Simulation summary

We ran DFT (PBE) on zinc hafnium oxide (ZnHfO₃) (space group No. 161) and found that its electron effective mass is 0.40 mₑ.
We ran PBE+D4 on AlB₃N₄ (space group No. 44) (at 6 GPa) (remark: doubtful) and found that its electron effective mass is 0.74 mₑ.